Within DFT (r2SCAN), ZrRhGe (201) [No. 62] is found to have a work function φ of 4.0 eV.

KHgPdAlS$_{4}$ [No. 82] was studied in hybrid DFT (HSE06), where its ΔE$_{f}$ equals -0.8 eV/atom.

Sr$_{4}$YBi$_{2}$AlO$_{12}$ (10$\bar{1}$4) [No. 148] was studied in band alignment in G0W0 (on r2SCAN's bands) (remark: from the mean of two faces 1.2 eV apart), where its G0W0 ionization potential equals 6.35 eV, its G0W0 electron affinity equals 2.70 eV, its CBM energy above the H⁺/H₂ redox level at pH 7 (G₀W₀) equals 1.33 eV, its hole driving force for water oxidation (G0W0, pH 7) equals 1.10 eV and its limiting driving force for water splitting at pH 7 on the most stable surface (G0W0) equals 1.10 eV.

Within DFT (r2SCAN), WMo$_{2}$C$_{3}$ [No. 189] is found to have a magnetic moment of 0.0 Bohr magnetons per atom.

Within DFT (PBEsol), Ti10Hg2PbB16 [P3m1] is found to have a shear modulus G of 134 GPa and a Young's modulus of 328 GPa.

Ba$_{2}$TaMoO$_{6}$ [No. 225] was studied in DFT (r2SCAN), where its mean atomic volume equals 14 Å^3/atom.

Hf$_{16}$C$_{15}$ [No. 166] was studied in DFT (r2SCAN), where its K$_{0}$ equals 233 GPa.

Sb$_{2}$AsSe$_{2}$ [No. 12] was studied in r2SCAN+D4, where its mean atomic volume equals 27 Å^3/atom.